Computed values

Crystal & System & Theory & Remark & Result \\
\hline
isolated system of one neutral boron atom and one neutral titanium atom & lowest-energy state found, separate α and β spatial orbitals & scalar-relativistic LDA & unlike r2SCAN's & twice the total spin projection (2S_z) at 0.25 Å 3 \\
isolated system of one neutral hydrogen atom and one neutral silicon atom & lowest-energy state found, separate α and β spatial orbitals & scalar-relativistic r²SCAN & - & twice the total spin projection (2S_z) at 0.25 Å 3; twice the total spin projection (2S_z) at 0.3 Å 3; twice the total spin projection (2S_z) at 0.35 Å 3; twice the total spin projection (2S_z) at 0.4 Å 3; twice the total spin projection (2S_z) at 0.45 Å 3; twice the total spin projection (2S_z) at 0.5 Å 3 \\
isolated system of one neutral yttrium atom and one neutral lutetium atom & lowest-energy state found, separate α and β spatial orbitals & scalar-relativistic LDA & unlike r2SCAN's & twice the total spin projection (2S_z) at 1.2 Å 0.00; twice the total spin projection (2S_z) at 1.8 Å 0.00; twice the total spin projection (2S_z) at 2.2 Å 0.00 \\
isolated system of one neutral fluorine atom and one neutral silicon atom & lowest-energy state found, separate α and β spatial orbitals & scalar-relativistic r²SCAN & - & twice the total spin projection (2S_z) at 0.35 Å 1; twice the total spin projection (2S_z) at 0.4 Å 1; twice the total spin projection (2S_z) at 0.45 Å 1; twice the total spin projection (2S_z) at 0.5 Å 1; twice the total spin projection (2S_z) at 0.6 Å 1; twice the total spin projection (2S_z) at 0.7 Å 3 \\